formula; space group; system; theory; lowest optical phonon at the zone centre (negative if imaginary) [cm⁻¹]
hcp silver; P6_3/mmc, #194; at 3 GPa; SCC-DFTB (tight binding); 38.86